r2SCAN+rVV10 run on antipolar Pbca ZrO2 (100) slab in vacuum (3 cation layers), orientation given in the axes of a 10.1 × 5.3 × 5.1 Å cell, both faces clean (remark: not checked against measurements; it may have no barrier to the lower form; only metastable) finished: magnitude of the in-plane cation–anion polar displacement at the film center = 0.118 angstrom, out-of-plane cation–anion polar displacement magnitude δ_⊥ at the film center = 0.022 angstrom
r2SCAN+rVV10 run on free-standing HfO2 slab (parent phase: tetragonal P42/nmc, orientation: (100), cation layers: 8), 1 O removed from each face of the 37 Å² slab cell with 2 F added for each one, indexed using cell edges of 3.6, 3.6 and 5.2 Å (remark: not checked against measurements; it may have no barrier to the lower form; only metastable) finished: magnitude of the in-plane cation–anion polar displacement at the film center = 0.043 angstrom, out-of-plane cation–anion polar displacement magnitude δ_⊥ at the film center = 0.005 angstrom